With DFT (r2SCAN), we obtain for Y4N2Br3Cl3 (Cm) an avg. distance from Cl to its 3 NNs of 2.791 angstrom and an avg. distance from Br to its 3 NNs of 2.945 angstrom.
With DFT (r2SCAN), we obtain for CaPbCdO2Cl2 (No. 8) an avg. distance from Cl to its 3 NNs of 2.907 angstrom.
With DFT (r2SCAN), we obtain for Ba4SbI4Cl (No. 71) an avg. distance from Cl to its 3 NNs of 3.315 angstrom.
With r2SCAN+D3(BJ), we obtain for Sb4Se4Br3Cl (No. 8) an avg. distance from Cl to its 3 NNs of 2.884 angstrom and an avg. distance from Br to its 3 NNs of 3.011 angstrom.
Calculations on Sr4Br3ClI4 (No. 1) with rVV10 yield an avg. distance from Cl to its 3 NNs of 2.918 angstrom.
Calculations on Cu2HgBr2ClI (No. 1) with hybrid DFT (HSE06) yield an avg. distance from Cl to its 3 NNs of 2.441 angstrom.